First-principles data

| Compound | Symmetry | System | Theory | Remark | Electron band mass [mₑ] |
|---|---|---|---|---|---|
| anti-CdCl2-type Cs2O | R-3m | -0.75% biaxial strain in the (0001) plane | r2SCAN | - | 0.38 |
| SnWO$_5$ | I4mm, tetragonal | at 6 GPa | r2SCAN | - | 1.18 |
| InGaAlN$_3$ | Cmc2$_1$, orthorhombic | at 2.5 GPa | PBEsol | - | 0.18 |
| YScAlInN$_4$ | Cm, monoclinic | uniaxial strain ε = -1.2% along [001] | PBE | - | 0.43 |
| AlIn$_3$O$_6$ | R32, rhombohedral | R3 ordered phase, 38% dissimilar pairs | LDA | - | 0.22 |
| HfZr$_2$SiO$_8$ | Pmm2, orthorhombic | fixed HfZr$_2$TiO$_8$ cell | PBE | - | 0.38 |
| YLuAl2O6 | I-42m | - | PBEsol | - | 0.68 |
| La$_3$TaO$_7$ | C222$_1$, orthorhombic | fixed Y$_3$TaO$_7$ cell | PBEsol | doubtful | 1.42 |